{"formula": "the aqueous cleavage of the Hf-O bond of Hf(OSiH3)2(OH)-OSiH3 (a cluster model of a silicate of Hf) by HF2⁻", "case": "3 further explicit waters, etchant at 1 mol/L, a path on which the metal first binds the new group", "xc": "LC-ωPBE-D3(BJ)/SMD//B3LYP-D4", "remark": "this method missed its lab check; includes the metal's uptake of water; the metal may hold too few waters; forms with a further bridge, which can be much lower, were left out", "G_rel of intermediate 3 (bond intact, new non-H2O ligand on metal, zero at separated reactants, 25 °C) [kJ mol⁻¹]": -84.1, "ΔG(TS4) vs. separated reactants (Hf–O cleavage, 25 °C) [kJ mol⁻¹]": -43.8, "ΔGPC relative to isolated reactants (T = 25 °C) [kJ mol⁻¹]": -88.4}
{"formula": "the aqueous cleavage of the Si-N bond of SiF3-NHSiH3 (a cluster model of silicon nitride) by acid hydrolysis with H3O⁺", "case": "6 further explicit waters, etchant at 1 mol/L, associative path", "xc": "ωB97M-V/SMD//B3LYP-D4", "remark": "this method missed its lab check", "ΔG(separated reactants → adduct IM3) at 25 °C [kJ mol⁻¹]": -8.8, "ΔGPC relative to isolated reactants (T = 25 °C) [kJ mol⁻¹]": -37.7}
{"formula": "Zr–O bond cleavage in Zr(OH)₃-OZr(OH)₃ (a cluster model of ZrO₂) by HF₂⁻ in aqueous solution", "case": "microsolvated with 1 extra explicit H₂O, c(etchant) = 1 mol L⁻¹, new group adds to the metal first", "xc": "ωB97M-V/C-PCM//B3LYP-D4", "remark": "this method missed its lab check; includes the metal's uptake of water; the metal may hold too few waters; with so few waters the separated reactants lie too high, so the etchant seems too reactive; forms with a further bridge, which can be much lower, were left out", "G_rel of intermediate 3 (bond intact, new non-H2O ligand on metal, zero at separated reactants, 25 °C) [kJ mol⁻¹]": -169.9, "ΔGPC relative to isolated reactants (T = 25 °C) [kJ mol⁻¹]": -106.2}
{"formula": "cleavage of the Si–N bond of the silicon nitride cluster model Si(NH₂)₂(OH)-NHSiH₃ by HF in aqueous solution", "case": "4 added explicit waters, c(etchant) = 1 mol/L, along the associative path", "xc": "ωB97M-V/SMD//B3LYP-D4", "remark": "this method missed its lab check", "ΔG(separated reactants → adduct IM3) at 25 °C [kJ mol⁻¹]": -10.2, "ΔG(TS4) vs. separated reactants (Si–N cleavage, 25 °C) [kJ mol⁻¹]": -4.1, "ΔGPC relative to isolated reactants (T = 25 °C) [kJ mol⁻¹]": -67.3}